HgNa$_{2}$F$_{6}$ [Fm$\bar{3}$m, No. 225] was studied in r²SCAN, where its ΔE$_{f}$ equals -1.72 eV atom⁻¹.

TiRbBr$_{3}$ [P6$_{3}$/mmc, No. 194] was studied in PET-OMat-S (machine-learned potential), where its ΔE$_{f}$ equals -1.49 eV atom⁻¹.

Ir$_{3}$PuB$_{2}$ [P6/mmm, No. 191] ((0001) plane strained biaxially by +0.8%) was studied in GGA-PBEsol, where its average DOS within approximately ±0.2 eV of the Fermi level equals 1.042 states/eV per atom, its spin polarisation near the Fermi level equals 89.85 %, its largest local spin magnetic moment μ$_{spin}$ equals 4.805 Bohr magnetons, its energy relative to the unstrained structure equals 2.301 meV per atom and its average in-plane stress (tensile positive) equals 3.481 GPa.

Within optB88-vdW, AuHgNi$_{10}$ [C2/m, No. 12] (shear strain of +6.75% between the [010] and [100] directions) is found to have an average DOS within approximately ±0.4 eV of the Fermi level of 1.507 states/eV per atom, a spin polarisation near the Fermi level of -53.16 % and a largest local spin magnetic moment μ$_{spin}$ of 0.521 Bohr magnetons.